Computed values

Formula & Symmetry & Case & Theory & Remark & Result \\
\hline
InGa$_3$S$_6$ & Pc & (110) face & r2SCAN+rVV10 & - & E$_{surf}$ 0.58 J/m² \\
Cs2MgI4 & I4/mmm & - & r2SCAN+rVV10 & - & net magnetization 0.00 μ_B/atom \\
NaSi$_6$N$_4$ & Cc & - & HSE06 hybrid DFT & - & calculated band gap 1.52 eV \\
Sr$_{11}$P$_6$O$_2$ & P-4m2 & (203) face & r2SCAN meta-GGA & may be polar & E$_{surf}$ 0.76 J/m² \\
Ti$_2$AlSi$_3$ & Amm2 & (001) face, slab: large & RPBE & - & RPBE adsorption energy of H 0.35 eV \\
HfNb4O8 & P63/mmc & - & HSE06 hybrid DFT & - & calculated smallest direct band-gap energy E$_g$,dir 1.93 eV \\
BaSnN2 & P212121 & - & the study of doping limits (r2SCAN+rVV10, against HSE06's band edges) & - & p-type pinning level E$_{pin}$ − E$_{VBM}$ 0.54 eV; n-type pinning energy below the CBM 0.30 eV \\
Co$_{12}$Zn$_3$InN$_3$ & R3m & - & r2SCAN meta-GGA & - & maximum local magnetic moment 1.54 μ_B; magnetization 0.88 T; Fermi-level spin polarization magnitude 43 %; energy of the lowest non-ferromagnetic order relative to the ferromagnetic state 10 meV per magnetic atom \\